{"compound": "CdSrSi₃", "space_group": "I4mm, no. 107", "method": "DFT (PBEsol)", "DOS near EF (about ±0.2 eV) [states/eV per atom]": 0.308}
{"compound": "WGeSi", "space_group": "I4mm", "system": "(110) surface, 4.6 Å film", "method": "DFT (PBEsol)", "DOS near EF (about ±0.2 eV) [states/eV per atom]": 0.899}
{"compound": "L12 PtCu₃", "method": "SCAN", "DOS near EF (about ±0.2 eV) [states/eV per atom]": 0.434, "mean Fermi speed [10⁵ m/s]": 6.120}
{"compound": "MoWSi₄", "space_group": "C2/m, no. 12", "system": "(100) slab, 7.9 Å thick film", "method": "DFT (PBE)", "DOS near EF (about ±0.2 eV) [states/eV per atom]": 0.549}
{"compound": "CuAl4", "space_group": "C2/m", "system": "(001) surface, 11.9 Å film", "method": "DFT (PBE)", "DOS near EF (about ±0.2 eV) [states/eV per atom]": 0.402}
{"compound": "orthorhombic PtSi", "system": "(100) slab, 5.6 Å thick film", "method": "DFT-LDA", "DOS near EF (about ±0.2 eV) [states/eV per atom]": 0.551}
{"compound": "B2 RhAl", "space_group": "Pm-3m", "system": "(110) surface, 8.5 Å film", "method": "DFT (PBE)", "DOS near EF (about ±0.2 eV) [states/eV per atom]": 0.419}
{"compound": "IrPt", "space_group": "Pmmn", "system": "(010) surface, 11.6 Å film", "method": "r2SCAN meta-GGA", "DOS near EF (about ±0.2 eV) [states/eV per atom]": 1.341}
{"compound": "Au", "system": "(001) slab, 8.2 Å thick film", "method": "PBE+D3", "DOS near EF (about ±0.2 eV) [states/eV per atom]": 0.234}
{"compound": "MoNbCN", "space_group": "P3m1, no. 156", "system": "(112̄0) slab, 8.8 Å thick film", "method": "DFT (PBE)", "DOS near EF (about ±0.2 eV) [states/eV per atom]": 0.394}
{"compound": "AgP2VSe6", "space_group": "C2", "method": "DFT (PBE)", "DOS near EF (about ±0.2 eV) [states/eV per atom]": 0.474, "spin polarization near the Fermi level [%]": 99.74, "largest atomic spin magnetic moment [μ_B]": 2.146}
{"compound": "Sn₄Ni₃", "space_group": "C2/m, no. 12", "system": "(110) slab, 7.6 Å thick film", "method": "r2SCAN meta-GGA", "DOS near EF (about ±0.2 eV) [states/eV per atom]": 0.623}